With PET-MAD-S 1.6 (machine-learned potential), we obtain for Pd3Cd (Pm-3m) (on the lattice of Pd3In) a bulk modulus of 134 GPa.
With MACE-MPA-0 (machine-learned potential), we obtain for Ag2HgSbTe4 (I-42m) a bulk modulus of 34 GPa.
Calculations on Zr2InB (R-3m) with MACE-MPA-0 (machine-learned potential) yield a bulk modulus of 73 GPa.
With DFT (PBEsol), we obtain for SrAgGa3 (I4mm) a bulk modulus of 60 GPa.
Calculations on Ba4Zn6AlTlSn8 (I-42m) with PET-OMat-S (machine-learned potential) yield a bulk modulus of 40 GPa.
With DFT (PBEsol), we obtain for CaB2O3F2 (P31m) a bulk modulus of 79 GPa.
With DFT (PBEsol), we obtain for In2Au2Sn3 (I4/mmm) a bulk modulus of 64 GPa.
Calculations on strontium metaniobate (SrNb2O6) (P-31m) with DFT (PBEsol) yield a bulk modulus of 101 GPa.
With r2SCAN meta-GGA, we obtain for CdGa2SiAs4 (I-42m) a bulk modulus of 70 GPa.
With MACE-MPA-0 (machine-learned potential), we obtain for Ta6FeBi2 (P-62m) a bulk modulus of 176 GPa.
With SevenNet-l3i5 (machine-learned potential), we obtain for Sc2FeAl4Sn2 (I4/mmm) a bulk modulus of 88 GPa.
With DFT (PBEsol), we obtain for TiNb5Ga2C2 (Amm2) (on the lattice of Zr5TiGa2C2) a bulk modulus of 73 GPa.
With DFT (PBEsol), we obtain for Cs2RbScF6 (Fm-3m) a bulk modulus of 34 GPa.
With DFT (PBEsol), we obtain for Ni8Si (I4/mmm) a bulk modulus of 236 GPa.
Calculations on Sr4CaS5 (I4/mmm) with WC yield a bulk modulus of 56 GPa.
Calculations on Ca2Ti2O5 (P4/mmm) with DFT (PBEsol) yield a bulk modulus of 152 GPa.